Formula	Symmetry	Case	Method	Result	experiment
WMoSSe3	Pmn2_1, no. 31	-	DFT (LDA)	volume 19.0 Å³ per atom	-
IrNiCuAl3 intermetallic	P4mm, no. 99	-	optB88-vdW	energy of formation -0.63 eV per atom	-
SnSi3	P-6m2	+1% uniaxial strain along [0001], other dimensions held	DFT (r2SCAN)	mean distance to the nearest neighbour 2.431 Å; shortest distance from Sn to its first shell of neighbours 2.535 Å; longest distance from Sn to its first shell of neighbours 2.626 Å	-
beta-gallium mononitride	-	-	WC	calculated band gap 1.56 eV	band gap 3.28 eV (zincblende)